Calculated properties

orthorhombic Na2LuMoO4(PO4) in No. 73 | r²SCAN | electrons per atom (filled shells, Lu 5d): 1.2 | band centre from the valence band top (filled shells, Lu 5d): -3.01 eV | electrons per atom (filled shells, Lu 4f): 14 | band centre from the valence band top (filled shells, Lu 4f): -1.30 eV | electrons per atom (filled shells, Mo 4d): 3.4 | band centre from the valence band top (filled shells, Mo 4d): -3.33 eV